Calculated properties

Task: estimate the r2SCAN+rVV10 result for monoclinic Li3TeO4H (P21/m).
Answer: closest H–O contact distance 0.96 Å, closest Te–O contact distance 1.87 Å and closest Li–O contact distance 1.89 Å

Q: What does r2SCAN give for orthorhombic Sr2LiGe3 (Fmmm)?
A: The Ge–Ge nearest-neighbor distance is 2.48 Å, the closest Li–Ge contact distance is 2.50 Å and the closest Sr–Ge contact distance is 3.33 Å.

Task: estimate the r2SCAN result for cubic Zn4Ag3RbF12 (Im-3).
Answer: closest Zn–F contact distance 2.03 Å, closest Ag–F contact distance 2.45 Å and closest Rb–F contact distance 2.86 Å

Task: estimate the r2SCAN result for trigonal GaSrCsF6 (P312).
Answer: closest Ga–F contact distance 1.91 Å, closest Sr–F contact distance 2.41 Å and closest Cs–F contact distance 3.02 Å

Q: What does r2SCAN give for rhombohedral LuO3H3 (R-3)?
A: The closest O–H contact distance is 0.98 Å and the closest Lu–O contact distance is 2.22 Å.

Q: What does r2SCAN give for monoclinic Ni6CoZr2 (C2/m)?
A: The closest Co–Ni contact distance is 2.34 Å, the Ni–Ni nearest-neighbor distance is 2.34 Å and the closest Zr–Ni contact distance is 2.70 Å.

Task: estimate the r2SCAN result for monoclinic Al3Ga3Ag2 (C2/m).
Answer: closest Ag–Al contact distance 2.61 Å, Ga–Ga nearest-neighbor distance 2.63 Å and Al–Al nearest-neighbor distance 2.64 Å

Q: What does r2SCAN give for La2AuGe3 (Imm2)?
A: The Ge–Ge nearest-neighbor distance is 2.46 Å, the closest Au–Ge contact distance is 2.50 Å and the closest La–Ge contact distance is 3.26 Å.